First-principles data

SrPbSe₂ (space group #123) by r2SCAN+rVV10 → theoretical density 6.34 g/cm³, decomposition energy (negative if stable) -5 meV atom⁻¹, cohesive energy Ec 4.15 eV per atom
Sr₂As (space group #139) by r2SCAN+rVV10 → theoretical density 4.29 g/cm³, decomposition energy (negative if stable) 87 meV atom⁻¹, cohesive energy Ec 3.38 eV per atom, total DOS at the Fermi energy 0.25 per eV per atom
Ca₈La₈Mn₇Fe₈ZrO₄₈ (space group #1) by r2SCAN+U → incompressibility 182 GPa
Zn₃AlAsS₃ (space group #160), (112̄0) slab by r²SCAN → IP 5.77 eV
L12 Pd3Sn (space group Pm-3m) by DFT-LDA → magnetization M 0.00 μB per atom
SrRhAl₄Si₂ (space group #123) by r²SCAN → volume per atom 18.4 Å³/atom
La₂B₄O₉ (space group #2) by r²SCAN → ΔEf -3.10 eV per atom
In₂MoO₆ (space group #150), (101̄1) slab by r2SCAN+rVV10 → γ_surf 1.14 J m⁻²